Computed values

r2SCAN+rVV10 predicts that RhHfTe4 (#10) has a geometric thickness of one layer (without vdW radii) of 3.59 angstrom, a layer-to-layer distance in the crystal of 6.85 angstrom and a shortest interatomic distance between layers of 4.04 angstrom.
r2SCAN+rVV10 gives AmS2I2 (P-1) a geometric thickness of one layer (without vdW radii) of 4.12 angstrom, a layer-to-layer distance in the crystal of 6.89 angstrom and a shortest interatomic distance between layers of 3.67 angstrom.